Simulation summary

the reaction Al(acac)(CH3)* → Al(acac)* + CH3* on Rh(211) (acac: acetylacetonate) was studied in harmonic transition-state theory on r²SCAN+rVV10//rev-vdW-DF2 (remark: the same calculation in rev-vdW-DF2 missed its lab check on barriers; the slab's lower magnetic state isn't used), where its log10 of the forward rate constant in s⁻¹ (200 °C) equals 12.6, its log10 of the forward rate constant in s⁻¹ (300 °C) equals 12.7, its log10 of the forward rate constant in s⁻¹ (400 °C) equals 12.8 and its log10 of the backward rate constant in s⁻¹ (300 °C, per site at unit coverages) equals 8.7.